Computed values

According to GGA-PBEsol, ordered Hg0.75Zn0.25S (space group Amm2) has a GH of 18.30 GPa, a modulus of elasticity (Hill average) of 50.07 GPa, a Poisson's ratio (Hill) of 0.368, a vL (polycrystal) of 3.558 km/s, a polycrystalline transverse sound velocity of 1.625 km/s and an elastic Debye temperature θD of 189.5 K.
At the r²SCAN level, Pb3P4 (space group P-43m) shows a GH of 20.59 GPa, a modulus of elasticity (Hill average) of 51.68 GPa, an elastic constant C11 of 54.18 GPa, an elastic constant C12 of 25.62 GPa and an elastic constant C44 of 26.32 GPa.
According to MACE-MPA-0+D3(BJ) (machine-learned potential), InScO3 (space group Pmn21) has a GH of 52.83 GPa, a modulus of elasticity (Hill average) of 142.7 GPa, a Poisson's ratio (Hill) of 0.350, a vL (polycrystal) of 6.114 km/s, a polycrystalline transverse sound velocity of 2.937 km/s and an elastic Debye temperature θD of 438.6 K.
At the SevenNet-0 (machine-learned potential) level, Mn3Pd3PtFe (space group Pmm2) (remark: not the ground state) shows a GH of 47.25 GPa, a modulus of elasticity (Hill average) of 129.4 GPa, a Poisson's ratio (Hill) of 0.370, a vL (polycrystal) of 4.556 km/s, a polycrystalline transverse sound velocity of 2.072 km/s and an elastic Debye temperature θD of 289.5 K.
At the MACE-MPA-0 (machine-learned potential) level, Ta4VFe3 (space group I4/mmm) shows a GH of 72.76 GPa, a modulus of elasticity (Hill average) of 195.5 GPa, an elastic constant C11 of 301.1 GPa, an elastic constant C12 of 171.4 GPa, an elastic constant C13 of 156.8 GPa and an elastic constant C33 of 302.7 GPa.
At the PET-MAD-S 1.6 (machine-learned potential) level, Zr2GeC MAX phase (space group P63/mmc) shows a GH of 88.24 GPa, a modulus of elasticity (Hill average) of 216.8 GPa, an elastic constant C11 of 241.7 GPa, an elastic constant C12 of 66.43 GPa, an elastic constant C13 of 100.0 GPa and an elastic constant C33 of 183.0 GPa.
According to MACE-MPA-0 (machine-learned potential), Ni3Pt4Cu (space group P4/mmm) has a GH of 79.06 GPa, a modulus of elasticity (Hill average) of 210.3 GPa, an elastic constant C11 of 341.0 GPa, an elastic constant C12 of 123.3 GPa, an elastic constant C13 of 171.7 GPa and an elastic constant C33 of 248.0 GPa.
At the PET-OMat-S (machine-learned potential) level, Au2Pd4PtIr (space group I4/mmm) shows a GH of 52.76 GPa, a modulus of elasticity (Hill average) of 144.0 GPa, an elastic constant C11 of 231.8 GPa, an elastic constant C12 of 153.2 GPa, an elastic constant C13 of 154.1 GPa and an elastic constant C33 of 212.2 GPa.
At the PET-OMAD-S (machine-learned potential) level, Cd3Zn2STe4 (space group Cm) shows a GH of 17.77 GPa, a modulus of elasticity (Hill average) of 47.23 GPa, a Poisson's ratio (Hill) of 0.329, a vL (polycrystal) of 3.506 km/s, a polycrystalline transverse sound velocity of 1.768 km/s and an elastic Debye temperature θD of 191.0 K.
At the rVV10 level, C3H3IN2O3 (space group P21/m) shows a GH of 6.15 GPa, a modulus of elasticity (Hill average) of 16.14 GPa and a Poisson's ratio (Hill) of 0.313.
According to MACE-MPA-0 (machine-learned potential), Ni3Pd5Fe2 (space group C2/m) has a GH of 66.37 GPa, a modulus of elasticity (Hill average) of 176.3 GPa, a Poisson's ratio (Hill) of 0.328, a vL (polycrystal) of 5.088 km/s, a polycrystalline transverse sound velocity of 2.572 km/s and an elastic Debye temperature θD of 359.9 K.
At the SevenNet-0+D3(BJ) (machine-learned potential) level, InGa4As2Sb3 (space group Imm2) shows a GH of 15.72 GPa, a modulus of elasticity (Hill average) of 42.55 GPa, a Poisson's ratio (Hill) of 0.354, a hardness (Vickers, empirical estimate) of 2.373 GPa, a vL (polycrystal) of 3.548 km/s and a polycrystalline transverse sound velocity of 1.688 km/s.
At the PET-OMat-S (machine-learned potential) level, Sn3GaIn4Zr8 (space group I4/mmm) shows a GH of 34.74 GPa, a modulus of elasticity (Hill average) of 92.74 GPa, an elastic constant C11 of 154.7 GPa, an elastic constant C12 of 49.51 GPa, an elastic constant C13 of 72.55 GPa and an elastic constant C33 of 144.9 GPa.
According to PET-OMat-S (machine-learned potential), GaCdPSe (space group R3m) has a GH of 28.62 GPa, a modulus of elasticity (Hill average) of 73.36 GPa, an elastic constant C11 of 93.90 GPa, an elastic constant C12 of 32.28 GPa, an elastic constant C13 of 33.25 GPa and an elastic constant C33 of 123.0 GPa.
According to PET-MAD-S 1.6 (machine-learned potential), CdZn7S7Se (space group P3m1) has a GH of 29.66 GPa, a modulus of elasticity (Hill average) of 78.04 GPa, an elastic constant C11 of 111.8 GPa, an elastic constant C12 of 53.02 GPa, an elastic constant C13 of 42.36 GPa and an elastic constant C33 of 136.2 GPa.
At the PET-OMat-S (machine-learned potential) level, V2MoTe4 (space group C2/m) shows a GH of 20.80 GPa, a modulus of elasticity (Hill average) of 55.22 GPa, a Poisson's ratio (Hill) of 0.328, a vL (polycrystal) of 3.397 km/s, a polycrystalline transverse sound velocity of 1.720 km/s and an elastic Debye temperature θD of 199.3 K.
At the PET-OMat-S (machine-learned potential) level, LaFe2Ga (space group P63/mmc) (on the lattice of LaFe2Si) shows a GH of 31.92 GPa, a modulus of elasticity (Hill average) of 87.64 GPa, an elastic constant C11 of 233.4 GPa, an elastic constant C12 of 124.4 GPa, an elastic constant C13 of 59.12 GPa and an elastic constant C33 of 141.4 GPa.
According to SevenNet-l3i5 (machine-learned potential), AuPd2Te6 (space group P-31c) has a GH of 16.53 GPa, a modulus of elasticity (Hill average) of 44.53 GPa, a highest Γ-point phonon frequency of the simulation cell of 156.4 cm-1, a relative energy vs. the P-31m ordering with 67% heteroatomic pairs of 1.258 meV per atom, a Poisson's ratio (Hill) of 0.347 and a vL (polycrystal) of 2.901 km/s.
According to MACE-MPA-0 (machine-learned potential), MgSr3O4 (space group Pm-3m) has a GH of 66.43 GPa, a modulus of elasticity (Hill average) of 160.1 GPa, an elastic constant C11 of 187.4 GPa, an elastic constant C12 of 42.03 GPa, an elastic constant C44 of 62.56 GPa and a Poisson's ratio (Hill) of 0.205.
According to PET-OMat-S (machine-learned potential), TiHfN (space group P4/nmm) (at the lattice parameters of HfCrN) has a GH of 123.9 GPa, a modulus of elasticity (Hill average) of 321.9 GPa, an elastic constant C11 of 415.2 GPa, an elastic constant C12 of 260.2 GPa, an elastic constant C13 of 173.4 GPa and an elastic constant C33 of 376.4 GPa.
At the r²SCAN level, BiIn2CuSe2 (space group I-4m2) shows a GH of 17.95 GPa, a modulus of elasticity (Hill average) of 48.04 GPa, an elastic constant C11 of 82.88 GPa, an elastic constant C12 of 27.27 GPa, an elastic constant C13 of 41.39 GPa and an elastic constant C33 of 60.07 GPa.
According to PET-MAD-S 1.6 (machine-learned potential), CaGeBr6 (space group Fm-3m) has a GH of 6.72 GPa, a modulus of elasticity (Hill average) of 18.42 GPa, an elastic constant C11 of 55.62 GPa, an elastic constant C12 of 7.75 GPa, an elastic constant C44 of 1.77 GPa and a Poisson's ratio (Hill) of 0.370.
According to SevenNet-0 (machine-learned potential), WPbO4 (space group I41/amd) has a GH of 16.34 GPa, a modulus of elasticity (Hill average) of 45.30 GPa, an elastic constant C11 of 110.3 GPa, an elastic constant C12 of 34.71 GPa, an elastic constant C13 of 49.65 GPa and an elastic constant C33 of 111.5 GPa.
According to PET-OMat-S (machine-learned potential), Pb4PdCa (space group Cmcm) has a GH of 7.76 GPa, a modulus of elasticity (Hill average) of 21.93 GPa, a Poisson's ratio (Hill) of 0.412, a vL (polycrystal) of 2.345 km/s, a polycrystalline transverse sound velocity of 0.907 km/s and an elastic Debye temperature θD of 100.1 K.
According to r²SCAN, CaH2 (space group P4/nmm) has a GH of 33.22 GPa, a modulus of elasticity (Hill average) of 80.08 GPa, a Poisson's ratio (Hill) of 0.205, a vL (polycrystal) of 6.822 km/s, a polycrystalline transverse sound velocity of 4.154 km/s and an elastic Debye temperature θD of 595.0 K.
According to EAM (force field), PdPtFe4 (space group F-43m) has a GH of 86.65 GPa, a modulus of elasticity (Hill average) of 229.2 GPa, an elastic constant C11 of 309.9 GPa, an elastic constant C12 of 168.3 GPa, an elastic constant C44 of 99.17 GPa and a Poisson's ratio (Hill) of 0.323.
According to r²SCAN, Ga2PN (space group Pmc21) has a GH of 74.80 GPa, a modulus of elasticity (Hill average) of 187.2 GPa, a Poisson's ratio (Hill) of 0.251, a hardness (Vickers, empirical estimate) of 11.29 GPa and a vL (polycrystal) of 6.727 km/s.
At the MACE-MPA-0 (machine-learned potential) level, FeBi2TiO6 (space group R3) shows a GH of 24.70 GPa, a modulus of elasticity (Hill average) of 68.10 GPa, an elastic constant C11 of 183.2 GPa, an elastic constant C12 of 125.0 GPa, an elastic constant C13 of 50.33 GPa and an elastic constant C33 of 101.5 GPa.
According to GGA-PBEsol, AlInO3 (space group R3c) (at the lattice parameters of BiAlO3) has a GH of 80.42 GPa, a modulus of elasticity (Hill average) of 199.3 GPa, an elastic constant C11 of 278.3 GPa, an elastic constant C12 of 99.41 GPa, an elastic constant C13 of 52.69 GPa and an elastic constant C33 of 204.6 GPa.
At the GGA-PBEsol level, Ga3PAs2 (space group I-4m2) (at the lattice parameters of In3PAs2) shows a GH of 31.21 GPa, a modulus of elasticity (Hill average) of 61.90 GPa, an elastic constant C11 of 63.67 GPa, an elastic constant C12 of -5.11 GPa, an elastic constant C13 of 1.98 GPa and an elastic constant C33 of 57.62 GPa.
At the MACE-MPA-0 (machine-learned potential) level, Y3RhZn2 (space group P4/mmm) shows a GH of 32.51 GPa, a modulus of elasticity (Hill average) of 84.29 GPa, an elastic constant C11 of 112.1 GPa, an elastic constant C12 of 55.56 GPa, an elastic constant C13 of 49.92 GPa and an elastic constant C33 of 91.22 GPa.
At the PET-MAD-S 1.6+D3(BJ) (machine-learned potential) level, GeBiSe (space group C2/m) shows a GH of 9.28 GPa, a modulus of elasticity (Hill average) of 24.24 GPa and a Poisson's ratio (Hill) of 0.305.